Computed values

Compound	Functional	Remark	Segregation energy relative to the most stable site in bulk Ir (negative = favourable) [eV]
N diffusion along the Σ5 (001) twist grain boundary in fcc Ir	r2SCAN	this method missed its lab check	-1.57